DFT results

Task: estimate the DFT-r2SCAN result for N2VW (space group Pmn21, no. 31) (+4.5% biaxial strain in the (001) plane, other dimensions held).
Answer: density of states N(E) averaged over approximately EF ± 0.2 eV 0.725 states/eV per atom, elastic strain energy 65.83 meV/atom and direction-averaged in-plane stress σip (positive for tension) 19.14 GPa

Q: What does DFT-PBEsol give for CrN2Zr (space group P4/mmm, no. 123) (+2.25% biaxial strain in the (001) plane, other dimensions held)?
A: The density of states N(E) averaged over approximately EF ± 0.2 eV is 0.384 states/eV per atom, the ⟨vF⟩ is 5.386 10⁵ m/s, the electron spin polarization in an energy window around EF is 28.27 %, the largest single-site spin moment (m_max) is 2.646 μB, the elastic strain energy is 18.54 meV/atom and the direction-averaged in-plane stress σip (positive for tension) is 12.33 GPa.

Q: What does DFT-r2SCAN give for tungsten(III) fluoride (WF3) (space group R-3c, no. 167)?
A: The density of states N(E) averaged over approximately EF ± 0.2 eV is 1.002 states/eV per atom.

Q: What does WC give for titanium trialuminide (TiAl3) (space group P4/mmm, no. 123)?
A: The density of states N(E) averaged over approximately EF ± 0.2 eV is 0.768 states/eV per atom and the ⟨vF⟩ is 4.033 10⁵ m/s.

Task: estimate the DFT-PBEsol result for HfN2Zr (space group P-3m1, no. 164) (+1.5% uniaxial strain along [11-20], other dimensions held).
Answer: density of states N(E) averaged over approximately EF ± 0.2 eV 0.274 states/eV per atom

Q: What does DFT-PBE give for GaHgO6Sn2 (space group R3, no. 146)?
A: The density of states N(E) averaged over approximately EF ± 0.2 eV is 0.107 states/eV per atom.

Task: estimate the DFT-r2SCAN result for Cu4Nb2TaTi (space group P4mm, no. 99) (at 16 GPa).
Answer: density of states N(E) averaged over approximately EF ± 0.2 eV 0.751 states/eV per atom

Q: What does DFT-PBEsol give for Heusler AlFe2Mn (space group Fm-3m, no. 225) (remark: doubtful)?
A: The density of states N(E) averaged over approximately EF ± 0.2 eV is 0.441 states/eV per atom and the electron spin polarization in an energy window around EF is 82.52 %.

Task: estimate the DFT-r2SCAN result for Al2NbNi (space group I-4m2, no. 119) (+1.5% shear strain between [110] and [001]).
Answer: density of states N(E) averaged over approximately EF ± 0.2 eV 0.822 states/eV per atom, ⟨vF⟩ 3.078 10⁵ m/s, elastic strain energy 0.485 meV/atom and τ_shear 0.734 GPa

Task: estimate the DFT-r2SCAN result for Al3CuTi2 (space group Cm, no. 8) (-1.5% biaxial strain in the (010) plane).
Answer: density of states N(E) averaged over approximately EF ± 0.2 eV 0.665 states/eV per atom, elastic strain energy 4.216 meV/atom and direction-averaged in-plane stress σip (positive for tension) -3.016 GPa

Task: estimate the PW91 result for HfNi2Si2 (space group I4/mmm) (+2% uniaxial strain along [001], other dimensions held).
Answer: density of states N(E) averaged over approximately EF ± 0.2 eV 0.558 states/eV per atom

Q: What does DFT-r2SCAN give for Al4CuNiRhRu (space group Pmm2, no. 25)?
A: The density of states N(E) averaged over approximately EF ± 0.2 eV is 0.430 states/eV per atom.

Q: What does DFT (LDA) give for BInSb2 (space group P3m1, no. 156)?
A: The density of states N(E) averaged over approximately EF ± 0.2 eV is 0.263 states/eV per atom and the ⟨vF⟩ is 4.801 10⁵ m/s.

Task: estimate the DFT-PBE result for hcp manganese metal (space group P63/mmc, no. 194).
Answer: density of states N(E) averaged over approximately EF ± 0.2 eV 1.374 states/eV per atom

Q: What does DFT-PBE give for AlNb6Sb (space group Pm-3, no. 200) (+1.5% uniaxial strain along [111])?
A: The density of states N(E) averaged over approximately EF ± 0.2 eV is 1.360 states/eV per atom, the elastic strain energy is 0.920 meV/atom and the uniaxial stress σ (positive in tension) is 1.602 GPa.

Q: What does RPBE give for B2 CoFe (space group Pm-3m)?
A: The density of states N(E) averaged over approximately EF ± 0.2 eV is 0.621 states/eV per atom, the electron spin polarization in an energy window around EF is -51.64 % and the largest single-site spin moment (m_max) is 2.882 μB.
Experiment gives it an ordered moment of 3.05 μB (ordered CsCl type, for Fe, approximate).